| Crystal | Symmetry | Theory | Remark | K/μ | Longitudinal speed of sound [km s⁻¹] | Shear sound velocity [km s⁻¹] | Average acoustic velocity [km s⁻¹] | Debye temperature [K] | Glass limit of κ_lat [W/mK] |
|---|---|---|---|---|---|---|---|---|---|
| Gd2H4S | R-3m, rhombohedral | r2SCAN | - | 1.42 | 5.03 | 3.03 | 3.35 | 432 | 1.2 |
| Mg2BaAs2 | I4/mmm, tetragonal | r2SCAN+rVV10 | - | 1.86 | 4.26 | 2.38 | 2.65 | 268 | 0.58 |
| Sc4As3P | Cmmm | r2SCAN | metallic, and in good metals electrons carry most of the heat | 1.50 | 6.29 | 3.74 | 4.14 | 454 | 1.0 |
| Pt3LaSi2 | C2/m, monoclinic | r2SCAN | metallic, and in good metals electrons carry most of the heat | 3.01 | 4.27 | 2.05 | 2.30 | 261 | 0.67 |
| BiSr4PO | I4mm, tetragonal | r2SCAN+rVV10 | - | 1.50 | 4.18 | 2.48 | 2.75 | 266 | 0.54 |
| AlZn4Cu5 | P4/mmm, tetragonal | r2SCAN | metallic, and in good metals electrons carry most of the heat | 3.09 | 4.93 | 2.34 | 2.63 | 338 | 0.99 |
| CoNaCs2F6 | C2/m, monoclinic | r2SCAN+U | - | 2.36 | 3.68 | 1.91 | 2.14 | 248 | 0.63 |
| Cr2Hf2C3 | C2/m, monoclinic | r2SCAN | metallic, and in good metals electrons carry most of the heat | 1.31 | 6.19 | 3.80 | 4.20 | 549 | 1.5 |